crystal	functional	remark	effective work function [eV]
crystalline IrRh electrode on a-ZrO2, with 4.5 O/nm² at the interface	r2SCAN	a learned potential made the glass; this method failed its lab check	5.516
Os3Fe electrode on a-ZrO2	r2SCAN	a learned potential made the glass; this method failed a lab check: effective work function on HfO₂	4.515
IrMo on amorphous HfSiO4	r2SCAN	a learned potential made the glass; this method failed a lab check: effective work function on HfO₂	4.467
crystalline AlMo electrode on a-Al2O3, with 2 O/nm² at the interface	r2SCAN	a learned potential made the glass; this method failed its lab check	4.136